Task: estimate the r2SCAN shifted to the HSE06 gap result for CsH5I2O6F4 [P21/c, #14].
Answer: refractive index for 589 nm light polarised parallel to the b-axis 1.67, principal index of refraction at λ = 589 nm with vibration direction 20° from c 1.68 and n (λ = 589 nm, E at 19° to a) 1.75

Q: What does r2SCAN+U give for Rb2Co(H2P2O7)2·2H2O [P-1, #2]?
A: The net magnetization is 0.10 Bohr magnetons per atom.

Task: estimate the r2SCAN+rVV10 result for C40H24F4N2O8Ru2 [P-1].
Answer: carbon 2p occupation number per atom 2.4, occupied C 2p band center relative to the Fermi level -6.42 eV, oxygen 2p occupation number per atom 4.6, occupied O 2p band center relative to the Fermi level -6.03 eV, fluorine 2p occupation number per atom 5.0 and occupied F 2p band center relative to the Fermi level -7.77 eV

Task: estimate the r2SCAN+rVV10 result for Fr2AgSbBr6 [Fm-3m, #225].
Answer: mean Fr Bader volume 43.6 Å³, mean Ag Bader volume 18.9 Å³, mean Sb Bader volume 20.1 Å³ and mean Br Bader volume 37.0 Å³

Q: What does r2SCAN+rVV10 give for CuIn5Se8 [C2, #5]?
A: The 44 component of the elastic stiffness tensor in Voigt notation is 25.4 GPa, the 55 component of the elastic stiffness tensor in Voigt notation is 9.4 GPa, the 66 component of the elastic stiffness tensor in Voigt notation is 25.3 GPa, the 15 component of the elastic stiffness tensor in Voigt notation is -0.3 GPa, the 25 component of the elastic stiffness tensor in Voigt notation is 0.0 GPa and the 35 component of the elastic stiffness tensor in Voigt notation is 0.4 GPa.

Task: estimate the r2SCAN+rVV10 result for Na2Sc2NpSe6 [C2/m, #12].
Answer: scandium 3d occupation number per atom 1.6, neptunium 6d occupation number per atom 2.4, neptunium 5f occupation number per atom 4.0, centre of gravity of the occupied Np 5f states with respect to the top of the valence band -0.48 eV, selenium 4p occupation number per atom 4.7 and centre of gravity of the occupied Se 4p states with respect to the top of the valence band -1.75 eV

Q: What does DFT (r2SCAN) give for TaFeNiIr [Pmmm, #47]?
A: The interband imaginary permittivity ε″ at 0.5 eV is 33, the interband imaginary permittivity ε″ at 0.75 eV is 30, the interband imaginary permittivity ε″ at 1 eV is 30, the interband imaginary permittivity ε″ at 1.25 eV is 30, the interband imaginary permittivity ε″ at 1.5 eV is 31 and the interband imaginary permittivity ε″ at 2 eV is 40.

Task: estimate the DFT (r2SCAN) result for Zr2CuAs [Amm2, #38].
Answer: Vzz(Cu) 2.91 ×10²¹ V/m², asymmetry parameter of the electric field gradient at Cu 0.19, Cu quadrupolar coupling magnitude 15.5 MHz, highest Cu NQR frequency 7.79 MHz, Vzz(As) -3.67 ×10²¹ V/m² and asymmetry parameter of the electric field gradient at As 0.78